| Crystal | Symmetry | System | Functional | Remark | Result |
|---|---|---|---|---|---|
| Pt3Ni2Al intermetallic | Cmmm | (010)-oriented surface, 5.8 Å film | r2SCAN meta-GGA | - | density of electronic states g(E) within roughly 0.2 eV on either side of the Fermi level 0.788 states/eV per atom; spin polarization around the Fermi energy -59.53 %; largest atomic spin magnetic moment 1.248 μ_B |
| LaPdSn2 intermetallic | Cmcm | (100)-oriented surface, 4.5 Å film | HSE06 hybrid DFT | - | density of electronic states g(E) within roughly 0.2 eV on either side of the Fermi level 0.487 states/eV per atom |
| Mg4NiCu | P4/mcc | (101) surface, 6.0 Å film | r2SCAN+rVV10 | - | density of electronic states g(E) within roughly 0.2 eV on either side of the Fermi level 0.551 states/eV per atom |
| Ca2YGa6 intermetallic | P6/mmm | (10-10)-oriented surface, 12.7 Å film | DFT (PBEsol) | doubtful | density of electronic states g(E) within roughly 0.2 eV on either side of the Fermi level 0.489 states/eV per atom |
| Co3Pd2Ni3 | R3m | - | OFR2 | - | density of electronic states g(E) within roughly 0.2 eV on either side of the Fermi level 1.141 states/eV per atom; spin polarization around the Fermi energy -69.18 %; largest atomic spin magnetic moment 1.827 μ_B |
| NbW2 | P-3m1 | (10-10) surface, 7.8 Å film | HSE06 hybrid DFT | - | density of electronic states g(E) within roughly 0.2 eV on either side of the Fermi level 0.700 states/eV per atom |
| Ca6AuAg | I4/mmm | (100) surface, 13.0 Å film | r2SCAN meta-GGA | - | density of electronic states g(E) within roughly 0.2 eV on either side of the Fermi level 0.882 states/eV per atom |
| CoCu3Al intermetallic | I4mm | (110)-oriented surface, 7.5 Å film | HISS | - | density of electronic states g(E) within roughly 0.2 eV on either side of the Fermi level 0.257 states/eV per atom; spin polarization around the Fermi energy 2.52 % |
| tetragonal molybdenum dioxide(101) surface | - | 5.2 Å film | r2SCAN meta-GGA | - | density of electronic states g(E) within roughly 0.2 eV on either side of the Fermi level 0.285 states/eV per atom |
| FePt2Ni intermetallic | - | (100)-cut slab, about 9 Å thick, with Ru for the outermost Fe | r2SCAN meta-GGA | - | density of electronic states g(E) within roughly 0.2 eV on either side of the Fermi level 0.840 states/eV per atom; spin polarization around the Fermi energy -51.80 %; largest atomic spin magnetic moment 3.416 μ_B |
| Ta8Ru intermetallic | I4/mmm | (110)-oriented surface, 6.9 Å film | HSE06 hybrid DFT | - | density of electronic states g(E) within roughly 0.2 eV on either side of the Fermi level 0.808 states/eV per atom |
| MgRh2Ni intermetallic | I-4m2 | (100)-oriented surface, 7.5 Å film | DFT (PBEsol) | - | density of electronic states g(E) within roughly 0.2 eV on either side of the Fermi level 1.250 states/eV per atom |
| Sn3Sb2As | I4/mmm | (110) surface, 12.0 Å film | r2SCAN meta-GGA | - | density of electronic states g(E) within roughly 0.2 eV on either side of the Fermi level 0.363 states/eV per atom |
| Hf2Ni4ZnAl intermetallic | P-3m1 | (11-20)-oriented surface, 10.1 Å film | HSE06 hybrid DFT | - | density of electronic states g(E) within roughly 0.2 eV on either side of the Fermi level 0.458 states/eV per atom |
| Hf3TaS2Se6 | P2/m | nanosheet, 2 layers | HSE06+D3(BJ) | doubtful | density of electronic states g(E) within roughly 0.2 eV on either side of the Fermi level 0.257 states/eV per atom |
| NiCu4Al2 intermetallic | Cm | (010)-oriented surface, 7.1 Å film | DFT-LDA | - | density of electronic states g(E) within roughly 0.2 eV on either side of the Fermi level 0.375 states/eV per atom |
| Sc3SiSe | P21/m | - | mBEEF | - | density of electronic states g(E) within roughly 0.2 eV on either side of the Fermi level 0.873 states/eV per atom |
| NdRu2P2 | I4/mmm | (100) surface, 4.0 Å film | DFT (PBEsol) | not the ground state; doubtful: the run may have ended in a false, metastable or unconverged electronic or spin state | density of electronic states g(E) within roughly 0.2 eV on either side of the Fermi level 2.361 states/eV per atom; spin polarization around the Fermi energy 7.36 %; largest atomic spin magnetic moment 0.019 μ_B |
| MgZrZn2 intermetallic | P4/mmm | (110)-oriented surface, 6.5 Å film | HSE06 hybrid DFT | - | density of electronic states g(E) within roughly 0.2 eV on either side of the Fermi level 0.572 states/eV per atom |
| SrMg2Ag4 | - | (100) film, about 11 Å thick (on the ordered crystal's own axes), with Au for the outermost Ag | HSE06 hybrid DFT | doubtful | density of electronic states g(E) within roughly 0.2 eV on either side of the Fermi level 0.384 states/eV per atom |
| MgIr2O6 | P42/mnm | (001) surface, 4.6 Å film | DFT (PBEsol) | - | density of electronic states g(E) within roughly 0.2 eV on either side of the Fermi level 1.243 states/eV per atom |
| Ti4FeNi intermetallic | - | (110)-cut slab, about 8 Å thick, with Cu for the outermost Fe | DFT (PBEsol) | - | density of electronic states g(E) within roughly 0.2 eV on either side of the Fermi level 1.062 states/eV per atom |
| MoMnFeAl | F-43m | - | r2SCAN meta-GGA | - | density of electronic states g(E) within roughly 0.2 eV on either side of the Fermi level 0.274 states/eV per atom; average Fermi velocity 2.118 10⁵ m/s; Voigt–Reuss–Hill shear modulus 142.6 GPa; VRH Young's modulus 359.4 GPa; elastic constant C11 439.0 GPa; elastic constant C12 155.7 GPa |
| ZnAl intermetallic | P4/mmm | (110)-oriented surface, 11.9 Å film | r2SCAN meta-GGA | - | density of electronic states g(E) within roughly 0.2 eV on either side of the Fermi level 0.357 states/eV per atom |